Simulation summary

[HSE06] BaAsSi (P-6m2): DOS within ~0.2 eV of EF = 0.342 states/eV per atom, ⟨vF⟩ = 8.353 10⁵ m/s
[LDA] HgGa4P4Te (#160), -1.2% (0001) biaxial strain: DOS within ~0.2 eV of EF = 0.118 states/eV per atom, energy difference ΔE with respect to the unstrained lattice = 2.901 meV atom⁻¹, half-trace of the in-plane stress tensor (compression negative) = -1.661 GPa
[HSE12s] LaNi2Al3 (P6/mmm): DOS within ~0.2 eV of EF = 0.488 states/eV per atom
[PBEsol] V2Ni2PtPd (#25), -0.5% (100) biaxial strain: DOS within ~0.2 eV of EF = 0.835 states/eV per atom, energy difference ΔE with respect to the unstrained lattice = 0.848 meV atom⁻¹, half-trace of the in-plane stress tensor (compression negative) = -2.164 GPa
[HSE06] Ca2PtPd (#225): DOS within ~0.2 eV of EF = 0.232 states/eV per atom
[HSE06] molybdenum mononitride (MoN) (#194), uniaxial strain ∥ [0001]: +1%: DOS within ~0.2 eV of EF = 0.277 states/eV per atom, energy difference ΔE with respect to the unstrained lattice = 2.083 meV atom⁻¹, σ (uniaxial, tension positive) = 7.138 GPa
[r2SCAN+rVV10] Nb2RuCu (#225): DOS within ~0.2 eV of EF = 1.202 states/eV per atom, ⟨vF⟩ = 2.711 10⁵ m/s, isotropically averaged Drude plasma energy = 4.882 eV, mean ρ0 × λ over crystal directions = 7.279 10⁻¹⁶ Ω m²
[PBEsol] Ti3Ru2Cu (#123): DOS within ~0.2 eV of EF = 0.716 states/eV per atom, G_Hill = 83.76 GPa, Young's modulus (Voigt–Reuss–Hill average) = 220.0 GPa, C11 = 340.3 GPa, C12 = 136.6 GPa, C13 = 142.8 GPa
[r2SCAN] corundum V2O3 (R-3c), +2% biaxial strain in the (11-20) plane, other dimensions held: DOS within ~0.2 eV of EF = 0.463 states/eV per atom, DOS spin polarization near EF = 100 %, largest atomic spin magnetic moment = 1.675 μ_B; vs expt.: unstrained V2O3 (R-3c): ordered moment 1.2 μB (for V)
[MS2] Sc2InAlC (P4/mmm): DOS within ~0.2 eV of EF = 0.163 states/eV per atom
[HSE06] Ni3Ge (#194): DOS within ~0.2 eV of EF = 0.348 states/eV per atom
[HSE12] MoSi2-type Cr2Al, uniaxial strain ∥ [100]: -1%: DOS within ~0.2 eV of EF = 0.376 states/eV per atom, ⟨vF⟩ = 5.853 10⁵ m/s, energy difference ΔE with respect to the unstrained lattice = 1.520 meV atom⁻¹, σ (uniaxial, tension positive) = -4.032 GPa
[OFR2] Hf3Zn2In (P4/mmm): DOS within ~0.2 eV of EF = 0.746 states/eV per atom
[OFR2] Rh2AlSi2 (#164): DOS within ~0.2 eV of EF = 0.236 states/eV per atom
[HSE06] Sr3AlO (#221), at the lattice parameters of Sr3InO: DOS within ~0.2 eV of EF = 0.409 states/eV per atom
[HSE12s] Hf3ZrCN3 (Pm-3m): DOS within ~0.2 eV of EF = 0.213 states/eV per atom